DFT results

| Formula | Space group | Method | Remark | Result |
|---|---|---|---|---|
| In2PtIr2S2 | C2/m | hybrid DFT (HSE06) | - | calculated density 11.34 g cm⁻³ |
| MnSb2O6 (100) | P42/mnm | DFT (r2SCAN) | - | surface energy σ 1.27 J/m2 |
| Hf3Zr3O10Se2 | Pc | r2SCAN+rVV10 | - | atomic volume 12.4 A^3/atom |
| Nb7HfMgCuO21 | P1 | DFT (r2SCAN) | - | magnetization M 0.00 μB/atom |
| Ti2NaCl6 | C2/m | r2SCAN+U | the magnetic order is undecided | largest local moment 1.20 μB; net magnetization 0.16 T; ferromagnetic stabilization energy relative to the lowest competing magnetic order 0.0 meV per magnetic atom |
| TaNdO4 | P21/c | DFT (r2SCAN) | - | calculated density 7.56 g cm⁻³; E_compound − E_competing phases 28 meV atom⁻¹ |
| Pt2Si | I4/mmm | RPBE | −0.52 eV on another face | adsorption energy of CO calculated with the RPBE functional -1.11 eV |
| Mo3K6RbO13 | P-1 | r2SCAN+U | - | atomic volume 19.2 A^3/atom |